DFT results

r²SCAN+rVV10 with HSE06 band edges predicts that Y on Sr's site in rock-salt SrTe (Fm-3m) (in the growth that favours it most) (remark: further charges may be stable) has an E_f(q = +1, E_F = E_VBM) of -1.82 eV, an E_f(q = 0, E_F = E_VBM) of 0.47 eV and an E_f(q = -1, E_F = E_VBM) of 3.53 eV.